DFT results

[rev-vdW-DF2] pristine (100) facet of Cu, ordered monolayer of the phosphonic acid C8H19O3P (R-PO(OH)2 → RPO3* + H2, R = octyl), molecular coverage 3.94 nm⁻², 1 per periodic cell (remark: this kind of calculation missed its lab check): d_SAM (top uncoated-surface atom to top adsorbate atom, excl. H) = 10.2 Å
[rev-vdW-DF2] clean (101) facet of anatase-phase TiO2, ordered monolayer of the alcohol C12H26O (R-OH → RO* + H*, R = dodecyl, H* on a surface anion), molecular coverage 2.58 nm⁻², 1 per periodic cell (remark: this kind of calculation missed its lab check; protons moved, so the layer isn't quite the equation's product): d_SAM (top uncoated-surface atom to top adsorbate atom, excl. H) = 8.1 Å